Within r2SCAN, ordered Cs$_{0.5}$Rb$_{0.5}$Te [P-6m2] is found to have an energy of formation of -1.04 eV per atom.

Within HSEsol, CuAlSiSe$_4$ [P222] is found to have an energy of formation of -0.65 eV per atom.

Within r2SCANh, B$_5$C$_2$N$_5$ [Amm2] is found to have an energy of formation of -1.07 eV per atom.

ZnAl4TcS8 [Pmn21] was studied in r2SCAN+rVV10, where its energy of formation equals -1.08 eV per atom.

BaMnNiAs$_2$ [P4/nmm] was studied in r2SCAN, where its energy of formation equals -0.86 eV per atom.

perovskite RbYbF$_3$ was studied in r2SCAN, where its energy of formation equals -3.56 eV per atom.

Within r2SCAN+U+rVV10, MnCrBr4 (manganese chromium bromide) [Fdd2] is found to have an energy of formation of -1.07 eV per atom.

CuRhTeSe$_3$ [P2$_1$] was studied in r2SCAN, where its energy of formation equals -0.32 eV per atom.